Q: What does CCSD(T)//ωB97X-D3(BJ) give for the removal of one hydrogen atom from an isolated InH(OH)2 molecule to leave In(OH)2 (remark: not checked against measurements)?
A: The bond dissociation energy D_0 is 2.93 eV.

Task: estimate the r²SCAN + Landauer transport result for the bcc molybdenum (110) junction with a 7-atomic-plane N-terminated rock-salt TiN(111) liner (layers bottom-up, 10:9:10 surface cells, max. strain 0.9%, close-packed directions parallel) (remark: this method missed its lab check on sharp joins of pure metals; an idealized interface).
Answer: resistance-area product 2.40 fΩ m², mean reflection coefficient for electrons 73.3 % and conductance per area from the Landauer formula 0.3058 ×10¹⁵ S/m²

Task: estimate the r2SCAN meta-GGA result for an O atom (bonded to 2 In and 1 Ga; 3.66 Å from the defect) at interstitial H (charge +1; as a hydroxyl; nearest metals In at 2.6 Å, In at 2.7 Å, Ga at 2.8 Å, In at 2.8 Å and Ga at 2.9 Å) in amorphous In-Ga-O with In:Ga = 1:1 (remark: such values missed their lab check; a learned potential made the glass).
Answer: ¹⁷O QCC (C_Q) 5.68 MHz and quadrupolar asymmetry 0.31

Task: estimate the transition-state theory on HSE06-D3(BJ)//r²SCAN+rVV10 result for the reaction NH2* + OctPO3H2 → C8H18O3P* + NH3 (OctPO3H2 = octylphosphonic acid) on amorphous Si3N4 with 4.3×10¹⁴ cm⁻² NH2 and 4.3×10¹⁴ cm⁻² NH (2.33 nm² slab cell, gas phase at 10 Pa) (remark: r2SCAN+rVV10 missed its lab check on sticking probabilities; its edge-sharing tetrahedra may be unusually reactive; one patch of a glass that a learned potential made; other bonds change too; the slab has a lower form; with estimated vibrations).
Answer: log10 of the net turnover frequency in s⁻¹ at 150 °C, neglecting competing reactions 3.8, log10 of the net turnover frequency in s⁻¹ at 250 °C, neglecting competing reactions 4.2, log10 of the net turnover frequency in s⁻¹ at 350 °C, neglecting competing reactions 4.2 and log10 of the net turnover frequency in s⁻¹ at 450 °C, neglecting competing reactions 4.0

Q: What does r²SCAN-D4/SMD//B3LYP-D4 give for the Si–N bond-breaking reaction of Si(NH2)2F-NHSiH3 (a cluster representing silicon nitride) with HF and acetic acid in water (with 3 extra water molecules treated explicitly, 1 mol L⁻¹ preassembled etchant, via an associative pathway) (remark: this method missed its lab check)?
A: The Gibbs free energy of the reactant complex relative to the separated reactants at 25 °C is 1.3 kJ/mol, the relative Gibbs energy of intermediate 1 (adduct, 25 °C, separated reactants = 0) is -56.0 kJ/mol, the Gibbs free energy change from the separated reactants to the second intermediate, an adduct, at 25 °C is -60.2 kJ/mol, the ΔG(isolated reactants → TS3) at 25 °C with the Si-O bond forming in TS3 is -41.0 kJ/mol, the Gibbs energy ΔG at 25 °C of the third intermediate (an adduct) referenced to infinitely separated reactants is -83.9 kJ/mol and the free energy of the adduct INT4 relative to the isolated reactants at 25 °C is -88.3 kJ/mol.

Q: What does HSE06 (partly with r²SCAN force constants) + T-matrix and Boltzmann transport give for H substituting for As (HAs) in GaAs (1×10²⁰ cm⁻³ defects in the -2 charge state, H displaced on relaxation into an interstitial–vacancy-like pair, without phonon–carrier scattering) (remark: the same calculation in r2SCAN missed its lab check on dopants that give free carriers; from a small supercell, whose images affect the defect strongly; rough, as an atom is too loosely held to be harmonic)?
A: The average phonon-defect relaxation rate 1/τ at 0.5 THz, mass mismatch only is 0.011 ns⁻¹, the average phonon-defect relaxation rate 1/τ at 1 THz, mass mismatch only is 0.18 ns⁻¹, the average phonon-defect relaxation rate 1/τ at 1.5 THz, mass mismatch only is 1.0 ns⁻¹, the average phonon-defect relaxation rate 1/τ at 2 THz, mass mismatch only is 4.8 ns⁻¹, the average phonon-defect relaxation rate 1/τ at 3 THz, mass mismatch only is 29 ns⁻¹ and the average phonon-defect relaxation rate 1/τ at 4 THz, mass mismatch only is 12 ns⁻¹.

Q: What does HSE06 (relaxed in HSE06) give for the F_O defect in a-In-Ga-Zn-O with a cation ratio of In:Ga:Zn = 4:1:1 (fourfold O site in the pristine host with Ga at 1.98 Å and In at 2.11, 2.23 and 2.43 Å, EF = EC, ½F2 and ½O2 as references) (remark: a learned potential made the glass; not checked against measurements; one site in one model)?
A: The charged-state formation energy (q = +1) is -1.25 eV.

Task: estimate the RPBE//r²SCAN+rVV10 result for the reaction ScCl* + F* + SiCl4(g) → ScCl2* + SiFCl3(g) at a top Sc atom (originally bonded to 6 F) on ScF3(100) surface at a six-coordinate site (1.62 nm² supercell) (remark: not checked against measurements).
Answer: ligand uptake energy (negative = exothermic) 0.15 eV

Q: What does transition-state theory on rev-vdW-DF2//r²SCAN+rVV10 give for the reaction MoCp2H2 → MoH(C5H5)2* + H* (MoCp2H2 = bis(cyclopentadienyl)dihydridomolybdenum) on bare TiSi2(001) in the C54 phase (1.57 nm² slab cell, gas phase at 10 Pa) (remark: this method missed its lab check on sticking probabilities; a higher saddle may lie on the way; the slab has a lower form)?
A: The base-10 logarithm of the reactive sticking coefficient, 250 °C is 0.0.

Q: What does r2SCAN meta-GGA give for a suspended (101)-oriented film, 0.59 nm in thickness, of MoSi2 (space group I4/mmm) (6 atomic planes, both surfaces ending in Si 0.99 Å above the adjacent Mo plane as cut, ordered Cl overlayer adsorbed on the upper surface at 7.4 atoms nm⁻², current in the [010] direction at 300 K, from atomic-sphere projections) (remark: the adsorbed atoms are so close that they probably repel and overlap)?
A: The layer-resolved ballistic conductance fraction (layer 6 from the top, Si plane) is 10.7 %.

Q: What does PBE0-D3(BJ)//ωB97X-D3(BJ) give for the removal of one hydrogen atom from an isolated PH(OH) molecule to leave P(OH) (remark: not checked against measurements)?
A: The bond dissociation energy D_0 is 3.03 eV.

Q: What does rev-vdW-DF2 on r²SCAN+rVV10 geometries give for the reaction Si-O + NH3 → Si-NH2 + H-O of one molecule with one Si-O bond in H-free amorphous silicon oxycarbide with 9 at.% C (Si42C10O64 model) (site selected as typical, Si–O distance 1.66 Å, first shell of 3 O and 1 C for the attacked Si and 2 Si for the leaving O, Si–O–Si = 129°) (remark: the same calculation in r2SCAN+rVV10 missed its lab check on reaction energies; the glass is a bond-switching model)?
A: The net reaction energy E_rxn (reference: molecule in vacuum and empty glass matrix, negative values favorable) is 1.11 eV.

Task: estimate the DFT (PBEsol) result for Cu at a substitutional site (CuIr) in Ir (remark: this method missed its lab check).
Answer: isotropic elastic dipole (positive for lattice expansion) -4.6 eV

Q: What does ωB97M-V//PBE0-D3(BJ) give for the gas-phase reaction Hf(OMe)4 + H2S → Hf(OMe)3(SH) + MeOH (remark: not checked against measurements)?
A: The ΔrH(298 K) is 34.1 kJ/mol, the reaction Gibbs energy, ΔrG, at T = 298 K and p = 1 bar is 26 kJ/mol, the reaction Gibbs energy, ΔrG, at T = 500 K and p = 1 bar is 19 kJ/mol and the reaction Gibbs energy, ΔrG, at T = 700 K and p = 1 bar is 11 kJ/mol.

Q: What does r²SCAN+rVV10 give for a wurtzite AlN(0001) film sandwiched between two W(110) electrodes under short-circuit boundary conditions (6 cation planes thick, bcc W strained to fit the film, abrupt single-domain model, at the interface that the polarization points away from) (remark: not checked against measurements)?
A: The interfacial N–W contact density (N in the film, W in the electrode) is 21.6 per nm², the length of the shortest contact between nitrogen in the film and tungsten in the electrode is 2.14 Å, the average N(film)–W(electrode) contact distance is 2.39 Å, the interfacial Al–W contact density (Al in the film, W in the electrode) is 24.0 per nm², the length of the shortest contact between aluminum in the film and tungsten in the electrode is 2.73 Å and the average Al(film)–W(electrode) contact distance is 3.00 Å.

Task: estimate the r²SCAN with HSE06 band edges result for Si on Ca's site in CaF2 (space group Fm-3m) (in the growth that favours it most, with chemical potentials relative to the elements of 0 eV for Si and -4 eV for Ca) (remark: an unsure finite-size correction; not checked against measurements).
Answer: formation energy at the VBM for charge state -3 27.48 eV and formation energy at the VBM for charge state -4 36.67 eV

Task: estimate the DFT (PBEsol) result for Zn substituting for Co (ZnCo) in B20 CoSi (remark: not checked against measurements).
Answer: trace of the relaxation volume tensor 5.4 Å3, slope of the defect formation energy versus biaxial strain in the (001) plane (tensile positive) -98 meV/% and dE_f/dε (uniaxial stress ∥ [100], tensile ε > 0) -35 meV/%

Task: estimate the harmonic transition-state theory on rev-vdW-DF2 result for the decomposition of CH3Cl* to CH3* and Cl* on the Sc/Si-terminated (010) surface of ScSi indexed with c < a < b (remark: this method missed its lab check on barriers).
Answer: log10 of the reactive sticking probability at 300 °C 0.0

Q: What does transition-state theory on r²SCAN+rVV10 give for the reaction O-H* + SiMe2(nBu)(NMe2) → O-SiMe2(nBu)* + HNMe2 (SiMe2(nBu)(NMe2) = butyl(dimethylamino)dimethylsilane) on a-Al2O3 (7.2 OH/nm²) (2.22 nm² slab cell, gas phase at 10 Pa) (remark: this method missed its lab check on sticking probabilities; a lower path may exist; one patch of a glass that a learned potential made; the slab has a lower form)?
A: The log10 of the net turnover frequency in s⁻¹ at 150 °C, neglecting competing reactions is -1.3, the log10 of the net turnover frequency in s⁻¹ at 250 °C, neglecting competing reactions is -2.0, the log10 of the net turnover frequency in s⁻¹ at 350 °C, neglecting competing reactions is -2.4 and the log10 of the net turnover frequency in s⁻¹ at 450 °C, neglecting competing reactions is -2.7.

Q: What does LAK on r²SCAN geometries give for an H atom (neighbours Ga at 1.52 Å (which has 4 O); nearest O at 2.39 and 2.40 Å) at interstitial H (charge -1; as H on metal; nearest metals Ga at 1.5 Å, Ga at 2.9 Å, Ga at 2.9 Å, Ga at 3.0 Å and Ga at 3.3 Å) in amorphous-phase Ga2O3 (remark: such values missed their lab check, which had only other elements; a learned potential made the glass; usually not the lowest form at this charge)?
A: The C_Q(²H) is 0.086 MHz and the quadrupolar asymmetry is 0.04.

Task: estimate the PBE0-D3(BJ) on r²SCAN+rVV10 geometries result for the reaction Al-O + H2O → Al-OH + H-O of one molecule with one Al-O bond in vitreous HfAl2O5 (lowest value found among bonds of this type) (remark: the same calculation in r2SCAN+rVV10 missed its lab check on reaction energies; a learned potential made the glass; the search is unsure in glasses with a metal; the attacked bond doesn't fully break).
Answer: net reaction energy E_rxn (reference: molecule in vacuum and empty glass matrix, negative values favorable) -0.87 eV

Q: What does r²SCAN + spin-orbit coupling give for NiTaP (space group Pnma) (structure optimized with r2SCAN, axes chosen so that c > a > b)?
A: The Sharvin conductance per unit area through the (111) plane is 0.119 ×10¹⁵ S/m².

Task: estimate the scalar-relativistic MP2 result for an isolated pair of neutral He and Lu atoms (lowest electronic state found, relative to the separate atoms) (remark: not checked against measurements).
Answer: V(r = 0.8 Å) 51.23 eV, V(r = 0.9 Å) 33.64 eV, V(r = 1 Å) 22.51 eV, V(r = 1.1 Å) 15.15 eV, V(r = 1.2 Å) 10.21 eV and V(r = 1.3 Å) 6.896 eV

Q: What does DD-PBE0 on HSE06 geometries give for a defect pair of Al at a substitutional site and C at an interstitial site (Al(Si)–C(i)) in Si (charge 0, spin 1/2, about C2v symmetry, nucleus: Si with 4 Si at 2.34 to 2.36 Å, 5.26 Å from the atom with the most spin, mean of 4 alike)?
A: The net spin within the atom's Voronoi cell is 0.013 electrons.